DFT results

Task: estimate the PBEsol+DMFT result for the (001) surface of Ba2CuP2O8 [C2/m] (6.6 Å film) (remark: not the ground state).
Answer: largest long-lived d-shell local moment in the paramagnetic state 0.859 μB and max. instantaneous d moment 0.939 μB

Q: What does WC give for a (001) film of Zn<sub>3</sub>Fe<sub>4</sub> (film thickness ~10 Å, {100}-oriented with respect to the parent cubic axes)?
A: The DOS near E<sub>F</sub> (about ±0.2 eV) is 0.836 states/eV per atom, the spin polarization around the Fermi energy is 29.44 % and the max. atomic spin moment m<sub>s</sub> is 2.177 μB.

Task: estimate the DFT (PBEsol) result for Mo substituting for Nb in RbNbAsO5Cl [P4/nmm] (1 in 4).
Answer: theoretical electronic gap between occupied and empty levels 0.750 eV

Q: What does r2SCAN meta-GGA give for triclinic Ga<sub>3</sub>In<sub>3</sub>P<sub>2</sub>As<sub>4</sub> [P1]?
A: The lattice parameter along the a axis is 4.108 angstrom, the unit-cell parameter b is 7.135 angstrom and the c-axis lattice parameter is 10.91 angstrom.

Task: estimate the optPBE-vdW result for Co substituting for Mn in Sc2MnRh5B2 [P4/mbm] (1 in 4) (remark: not the ground state).
Answer: DOS near E<sub>F</sub> (about ±0.4 eV) 0.497 states/eV per atom, spin polarization around the Fermi energy 9.73 %, total magnetization of the cell 14.59 μB and max. atomic spin moment m<sub>s</sub> 3.658 μB

Task: estimate the HSE06 hybrid DFT result for the tetragonal PtRh<sub>4</sub>Mg<sub>5</sub>(110) surface [P4/mmm] (d<sub>slab</sub> = 6.6 Å).
Answer: DOS near E<sub>F</sub> (about ±0.2 eV) 0.573 states/eV per atom

Q: What does DFT (PBEsol) give for the point defect V<sub>P</sub> (q = 0) (site 4 of 4) in monoclinic CoFe<sub>3</sub>P<sub>4</sub> [Pm] (supercell of 32 atoms)?
A: The mean radial displacement of the defect's first coordination shell (positive outward) is 0.031 angstrom and the maximum displacement of a host atom from its unrelaxed position is 0.117 angstrom.

Q: What does HSE06 hybrid DFT give for the point defect O<sub>i</sub> (q = 0) in triclinic Al<sub>5</sub>InP<sub>2</sub>Sb<sub>4</sub> [P1] (36-atom cell, μ<sub>i</sub> = μ<sub>i</sub>(pure element)) (remark: doubtful: it includes the strain energy of another functional's geometry)?
A: The formation energy is -2.73 eV.

Q: What does DFT (PBEsol) give for the tetragonal Ni<sub>5</sub>Sc<sub>4</sub>Ca(101) surface [P4/mmm] (d<sub>slab</sub> = 12.4 Å)?
A: The DOS near E<sub>F</sub> (about ±0.2 eV) is 0.733 states/eV per atom.

Task: estimate the DFT (PBEsol) result for the hexagonal GaNiTi<sub>4</sub>N<sub>2</sub>(11-20) surface [P-6m2] (d<sub>slab</sub> = 4.4 Å).
Answer: DOS near E<sub>F</sub> (about ±0.2 eV) 0.612 states/eV per atom

Q: What does PET-OMAD-S (machine-learned potential) give for NbV3Mo2Al2 [C2]?
A: The polycrystalline shear modulus in the Voigt-Reuss-Hill approximation is 73.11 GPa, the E<sub>VRH</sub> is 192.2 GPa, the Γ-point frequency of the computational cell's topmost phonon branch is 349.0 cm^-1, the ΔH<sub>mix</sub> relative to V<sub>2</sub>MoAl (Ama2) and Nb<sub>2</sub>MoAl (Ama2) is 8.243 meV per atom, the ν<sub>H</sub> is 0.315 and the polycrystalline P-wave velocity is 6.184 km/s.

Task: estimate the HSE06 hybrid DFT result for a (110) film of ZnIrScY (~10 Å thick, outermost Sc replaced by Hf).
Answer: theoretical band-gap energy 0.00 eV

Q: What does HSE06 hybrid DFT give for a neutral Ag interstitial in Ag5Cu2 [C2/m] (35-atom cell, Cu-rich) (remark: doubtful: it includes the strain energy of another functional's geometry)?
A: The formation energy is 2.89 eV.

Task: estimate the DFT (PBEsol) result for hexagonal GaCr<sub>3</sub>C<sub>2</sub> [P6<sub>3</sub>/mmc].
Answer: DOS near E<sub>F</sub> (about ±0.4 eV) 0.980 states/eV per atom, spin polarization around the Fermi energy 7.59 % and max. atomic spin moment m<sub>s</sub> 0.670 μB

Q: What does r2SCAN meta-GGA give for the point defect V<sub>Cu</sub> (q = 0) in rhombohedral ZnCuPt<sub>2</sub> [R-3m] (36-atom cell, μ<sub>i</sub> = μ<sub>i</sub>(pure element))?
A: The formation energy is 0.91 eV.

Q: What does DFT (PBEsol) give for the (100) surface of Si2CSn [Fmm2] (5.5 Å film)?
A: The theoretical lowest direct band-gap energy E<sub>dir</sub> is 0.345 eV.

Q: What does BLYP give for the tetragonal Ir<sub>2</sub>Ti<sub>2</sub>Ca(100) surface [I4/mmm] (d<sub>slab</sub> = 6.3 Å) (remark: doubtful: it includes the strain energy of another functional's geometry)?
A: The surface energy σ is 1.57 J/m².

Q: What does DFT-LDA give for the point defect Au<sub>Cd</sub> (next to 4 S) in tetragonal Cd<sub>3</sub>Mg<sub>2</sub>S<sub>4</sub>Te [I-4m2] (1 of 15 replaced) (remark: doubtful: it includes the strain energy of another functional's geometry)?
A: The substitution energy is 2.31 eV.

Task: estimate the WC result for the point defect Ni<sub>S</sub> (q = 0) (site 2 of 4) in monoclinic NiZr<sub>2</sub>S<sub>4</sub> [Cm] (35-atom cell, μ<sub>i</sub> = μ<sub>i</sub>(pure element)) (remark: doubtful: it includes the strain energy of another functional's geometry).
Answer: formation energy 4.21 eV

Task: estimate the r2SCAN meta-GGA result for ScPd2Ni [P4/mmm].
Answer: DOS near E<sub>F</sub> (about ±0.4 eV) 0.650 states/eV per atom, spin polarization around the Fermi energy -45.42 % and max. atomic spin moment m<sub>s</sub> 0.419 μB

Q: What does DFT (PBEsol) give for the orthorhombic Mo<sub>3</sub>Nb<sub>2</sub>Ta(110) surface [Amm2] (d<sub>slab</sub> = 7.8 Å)?
A: The DOS near E<sub>F</sub> (about ±0.2 eV) is 0.883 states/eV per atom.

Task: estimate the PET-MAD-S 1.6 (machine-learned potential) result for the point defect V<sub>Zn</sub> (q = 0) (site 1 of 4) in trigonal Zn<sub>2</sub>HgS<sub>2</sub>Se [P3m1] (36-atom cell, μ<sub>i</sub> = μ<sub>i</sub>(pure element)).
Answer: formation energy 3.54 eV

Q: What does HSE06 hybrid DFT give for monoclinic AuAsTe [C2/m]?
A: The DOS near E<sub>F</sub> (about ±0.2 eV) is 0.181 states/eV per atom.

Task: estimate the HSE06 hybrid DFT result for orthorhombic Al<sub>6</sub>GaInP<sub>4</sub>As<sub>4</sub> [Imm2].
Answer: formation energy per atom -0.60 eV/atom

Q: What does DFT (PBEsol) give for the orthorhombic WVTaSi<sub>6</sub>(010) surface [Fmm2] (d<sub>slab</sub> = 7.9 Å)?
A: The workfunction is 4.31 eV.

Q: What does DFT (PBEsol) give for the orthorhombic NiHf<sub>2</sub>C(110) surface [Cmcm] (d<sub>slab</sub> = 9.8 Å)?
A: The surface energy σ is 2.75 J/m².

Task: estimate the DFT (PBEsol) result for the tetragonal PbSr<sub>4</sub>Se<sub>5</sub>(100) surface [I4/m] (d<sub>slab</sub> = 9.8 Å).
Answer: E<sub>vac</sub> − E<sub>VBM</sub> 4.32 eV

Q: What does r2SCAN meta-GGA give for monoclinic Al<sub>2</sub>Ga<sub>4</sub>As<sub>3</sub>P<sub>3</sub> [C2]?
A: The average high-frequency dielectric constant is 9.418 and the isotropically averaged refractive index n(λ → ∞) is 3.069.

Task: estimate the GAM result for the point defect V<sub>Ge</sub> (q = 0) in a sheet of Ge<sub>6</sub>SnSe<sub>8</sub> (supercell of 30 atoms).
Answer: E<sub>vac</sub> − E<sub>VBM</sub> 5.12 eV

Q: What does r2SCAN+rVV10 give for the orthorhombic NiCoAs(010) surface [Pnma] (d<sub>slab</sub> = 5.2 Å)?
A: The surface energy σ is 1.97 J/m².

Q: What does r2SCAN meta-GGA give for Sn substituting for Ga (site 1 of 2) in In3GaO6 [R-3] (1 in 4) (remark: doubtful)?
A: The substitution energy is 1.68 eV.

Q: What does DFT (PBEsol) give for Ni2Pd2CuAg [P-1]?
A: The average nearest-neighbor distance around Ni (CN = 12) is 2.644 angstrom.